| compound | space group | system | method | result |
|---|---|---|---|---|
| Ti2RuNiBi2 | I-42d, #122 | - | optB88-vdW | volume 20 A^3/atom |
| Pb2MgSe3 | Immm | - | HSE06 | theoretical direct gap Eg,dir 1.643 eV; mh* (harmonic average over directions) 0.208 m_e |
| CrPt5 | Pm | +2.4% uniaxial strain along [010] | HSE06 | theoretical band gap Eg 0.0 eV |
| anti-CdI2-type CW2 | - | - | SevenNet-0 (machine-learned potential) | B0 307 GPa |
| KBa2O6I | Fm-3m | - | SevenNet-l3i5 (machine-learned potential) | volume 17 A^3/atom |
| ZrCrSb | Pnma | +1.6% uniaxial strain along [010] | PBEsol | highest spin moment of any atom 2.516 Bohr magnetons; energy difference ΔE with respect to the unstrained lattice 1.657 meV atom⁻¹; tension-positive uniaxial stress 1.759 GPa |
| Cu5Zn4In | P4/mmm, #123 | - | MACE-MPA-0 (machine-learned potential) | B0 104 GPa |
| NaLiNb2S4 | P-3m1 | - | TM | formation energy from the elements -1.4 eV atom⁻¹ |